First-principles data

Crystal & Space group & Functional & Remark & Highest phonon wavenumber at q = 0 (without LO–TO splitting) [1/cm] \\
\hline
Hg2ZnSSe2 & Cm & Stillinger-Weber (force field) & without LO-TO splitting & 404 \\
W2Mo & P-3m1 & DFT (PBEsol) & without LO-TO splitting & 231 \\
LaTiRu$_{2}$O$_{6}$ & R3, No. 146 & MACE-MPA-0 (machine-learned potential) & without LO-TO splitting & 556 \\
AlB$_{5}$As$_{6}$ & Amm2, No. 38 & PET-OMat-S+D3(BJ) (machine-learned potential) & without LO-TO splitting & 902 \\